## Ag1 Au1 Ba1 Mg2 in I4mm, #107, (100) surface plane, t$_{film}$ = 8.9 Å
DFT-r2SCAN results
average nearest-neighbour interatomic distance: 2.882 Å
slab thickness between the outermost nuclei: 6.772 Å
closest atom–atom distance: 2.695 Å

## Al3 Cu1 Ni2 in P4/mmm, #123, Pd dopant on a Cu site, sublattice concentration 1/4
DFT-HSE06 results
energy of substitution: -1.6 eV